DFT results

crystal  symmetry  case  functional  remark  result  observed
cubic Co2FeTl  Fm-3m  -  r2SCAN+rVV10  doubtful  D(E) averaged from about 0.2 eV below to about 0.2 eV above EF 0.615 states/eV per atom; spin polarisation of the electronic states near the Fermi level -46.98 %  -
Co2FeAl  Fm-3m  -  PBE+rVV10L  doubtful  D(E) averaged from about 0.2 eV below to about 0.2 eV above EF 0.255 states/eV per atom; spin polarisation of the electronic states near the Fermi level 69.45 %  -
Ca2CoAg  P4/mmm  -  DFT-PBEsol  -  D(E) averaged from about 0.2 eV below to about 0.2 eV above EF 0.987 states/eV per atom; avg. Fermi velocity vF 2.591 10⁵ m/s; spin polarisation of the electronic states near the Fermi level -62.86 %; maximum site-projected spin moment 0.949 μ_B  -
monoclinic TiNbGe2Si2  C2  +1.6% biaxial strain in the (100) plane, other dimensions held  revPBE  -  D(E) averaged from about 0.2 eV below to about 0.2 eV above EF 0.317 states/eV per atom  -
tetragonal Cd2HfZrO6  P4/mmm  -  DFT-PBEsol  doubtful  D(E) averaged from about 0.2 eV below to about 0.2 eV above EF 0.089 states/eV per atom  -
Ti  Fm-3m  -  BLYP  -  D(E) averaged from about 0.2 eV below to about 0.2 eV above EF 1.797 states/eV per atom; avg. Fermi velocity vF 3.363 10⁵ m/s; Hill shear modulus 32.52 GPa; Young's modulus E in the Hill approximation 88.65 GPa; elastic stiffness c11 128.4 GPa; elastic stiffness c12 97.86 GPa  Ti (P63/mmc): shear modulus = 43.8 GPa (293 K, isotropic aggregate), Young's modulus = 110 GPa (annealed)
tetragonal DyMn2Si2  I4/mmm  -  AM05+U  -  D(E) averaged from about 0.2 eV below to about 0.2 eV above EF 1.399 states/eV per atom; spin polarisation of the electronic states near the Fermi level -63.26 %; maximum site-projected spin moment 4.504 μ_B  -
tetragonal InBSb2  P-4m2  -  DFT (LDA)  -  D(E) averaged from about 0.2 eV below to about 0.2 eV above EF 0.107 states/eV per atom; Hill shear modulus 31.97 GPa; Young's modulus E in the Hill approximation 82.54 GPa; elastic stiffness c11 104.5 GPa; elastic stiffness c12 35.36 GPa; elastic stiffness c13 49.89 GPa  -
rhombohedral lanthanum vanadite (LaVO3)  R-3c  -  AM05  -  D(E) averaged from about 0.2 eV below to about 0.2 eV above EF 0.571 states/eV per atom; spin polarisation of the electronic states near the Fermi level 90.05 %; maximum site-projected spin moment 1.659 μ_B  LaVO3 (distorted perovskite): ordered moment = 1.3 μB (for V, 4.2 K, neutron diffraction)
tetragonal RhPd  P4/mmm  -3.6% uniaxial strain along [110]  DFT-PBEsol  -  D(E) averaged from about 0.2 eV below to about 0.2 eV above EF 1.833 states/eV per atom; avg. Fermi velocity vF 3.437 10⁵ m/s; strain energy Es 12.02 meV per atom; uniaxial normal stress (compression negative) -6.943 GPa  -
nickel(II) oxide (NiO)  -  2D sheet, +1% biaxial strain in its plane  DFT-PBE  -  D(E) averaged from about 0.2 eV below to about 0.2 eV above EF 0.703 states/eV per atom; spin polarisation of the electronic states near the Fermi level -47.86 %; maximum site-projected spin moment 0.908 μ_B; strain energy Es 4.374 meV per atom; average in-plane stress σ2D (+ tensile, − compressive) 1.849 N/m  -
AgPbAs  P42/mmc  at 6 GPa  revPBE  -  D(E) averaged from about 0.2 eV below to about 0.2 eV above EF 0.255 states/eV per atom  -
tetragonal Sn3CGe2  I-4m2  -  optB88-vdW  -  D(E) averaged from about 0.2 eV below to about 0.2 eV above EF 0.186 states/eV per atom  -
cubic niobium monoxide (NbO)  Pm-3m  -2% biaxial strain in the (001) plane  DFT (r2SCAN)  -  D(E) averaged from about 0.2 eV below to about 0.2 eV above EF 0.335 states/eV per atom; strain energy Es 21.16 meV per atom; avg. in-plane stress (+ = tension) -14.16 GPa  -
Ta2ZrCN2  Pm  on the lattice of Ta2NbCN2  DFT-PBE  -  D(E) averaged from about 0.2 eV below to about 0.2 eV above EF 0.429 states/eV per atom  -
hexagonal TaPbS2  P63/mmc  -2.4% biaxial strain in the (0001) plane, other dimensions held  DFT-PBEsol  doubtful  D(E) averaged from about 0.2 eV below to about 0.2 eV above EF 0.346 states/eV per atom  -
tetragonal MoNi4  I4/m  -  WC  -  D(E) averaged from about 0.2 eV below to about 0.2 eV above EF 1.016 states/eV per atom  -
tetragonal KNaPbN2  P-4m2  +0.75% uniaxial strain along [110]  DFT-PBE  doubtful  D(E) averaged from about 0.2 eV below to about 0.2 eV above EF 0.152 states/eV per atom  -
TiTaWMo  Cmm2  +1.6% biaxial strain in the (010) plane, other dimensions held  DFT-PBE  -  D(E) averaged from about 0.2 eV below to about 0.2 eV above EF 1.175 states/eV per atom; strain energy Es 11.77 meV per atom; avg. in-plane stress (+ = tension) 6.776 GPa  -
monoclinic Pd3Zn3SnGe  Pm  -  DFT-PBEsol  -  D(E) averaged from about 0.2 eV below to about 0.2 eV above EF 0.287 states/eV per atom  -
trigonal NbTaSTe3  P3m1  -  vdW-DF-cx  -  D(E) averaged from about 0.2 eV below to about 0.2 eV above EF 1.105 states/eV per atom  -
FePtB2  Pmc21  on the lattice of FeNiB2  DFT-PBEsol  doubtful: the average over energy may be far from the value at the Fermi level itself, and can even change the other way  D(E) averaged from about 0.2 eV below to about 0.2 eV above EF 0.247 states/eV per atom  -
monoclinic Mo3Ag  P2/m  -  DFT-PBE  -  D(E) averaged from about 0.2 eV below to about 0.2 eV above EF 0.720 states/eV per atom  -
NbSSe  P-6m2  -  DFT-PBEsol  -  D(E) averaged from about 0.2 eV below to about 0.2 eV above EF 0.896 states/eV per atom  -